Calculated properties

With r2SCAN+rVV10, we obtain for Ac3BiS3 in Cc a bulk modulus B_0 of 60 GPa. With r2SCAN+rVV10, we obtain for a (111) slab of Ag5Bi4Se4S5 in I4/mmm, No. 139 a surface energy of 0.52 J/m². With r²SCAN, we obtain for BaIrGa4 in Pmma, No. 51 a formation energy from the elements of -0.52 eV/atom. With r²SCAN, we obtain for Ti2Ge2N in P63mc a mean atomic volume of 13.9 A^3/atom.